Crystal	Case	Functional	Remark	Quadrupole coupling C_Q of ¹⁷O [MHz]
low-density amorphous InGaZnO$_{4}$ (4.75 g/cm³)	O atom (bonded to 2 In and 1 Zn; 3.75 Å from the defect) at an O vacancy (charge +2; the missing O was bonded to 2 In and 1 Ga; nearest metals In at 2.2 Å, Ga at 2.3 Å, Zn at 2.8 Å and In at 3.3 Å)	HSE06 on r²SCAN geometries	such values missed their lab check; a learned potential made the glass; includes a lasting rearrangement of the glass	3.94